DFT results

Calculations on Ru thermal ALD on Ru(0001) with RuF₅ as the precursor and Si₂H₆ as the co-reactant (doses: 10 Pa for 2 s then 100 Pa for 10 s, with 5 s purges) with a mean-field microkinetic model on RPBE//rev-vdW-DF2 (worse than guessing on published processes) (remark: this model missed its lab check; some by-products' volatility is assumed; self-limited growth) yield a net Ru growth per cycle at 200 °C of 0.66 atoms/nm², a net Ru growth per cycle at 300 °C of 2.6 atoms/nm² and a net Ru growth per cycle at 400 °C of 3.7 atoms/nm².
With a mean-field microkinetic model on optB88-vdW//rev-vdW-DF2 (worse than guessing on published processes), we obtain for thermal ALD growth of RuSi by alternating exposure of Ru/Si-terminated CsCl-type RuSi(110) to [RuCl₂(CO)₃]2 and then SiH₃N(CH₃)₂ (doses: 10 Pa for 2 s then 100 Pa for 10 s, with 5 s purges) (remark: this model missed its lab check; growth from the precursor alone may be false; the model has no sink for the precursor's carbon, so any that stays limits growth; some by-products' volatility is assumed; saturation is unsure, as dense layers rebuild the surface; unlimited, CVD-like growth from an endless supply of gas, off the film's composition, with solid C favoured; the amount may depend on the film's assumed reach) a net Ru growth per cycle at 400 °C of 56 atoms/nm² and a net Si growth per cycle at 400 °C of 85 atoms/nm².